Calculated properties

r²SCAN gives BiOsO4 (Cmcm) a largest atomic magnetic moment of 0.88 μ_B, a saturation magnetization of 0.00 T and an energy of the lowest non-ferromagnetic order relative to the ferromagnetic state of -154 meV per magnetic atom.
r2SCAN+U+rVV10 gives Fe3Sb7O14Br2 (R3) (remark: the magnetic order is undecided) a largest atomic magnetic moment of 3.88 μ_B, a saturation magnetization of 0.12 T and an energy of the lowest non-ferromagnetic order relative to the ferromagnetic state of -69 meV per magnetic atom.